DFT results

CoPt₉Ga₂ (P4/mmm) was studied in r2SCAN, where its abs(C_Q) for Ga equals 0.503 MHz and its highest Ga NQR frequency equals 0.251 MHz.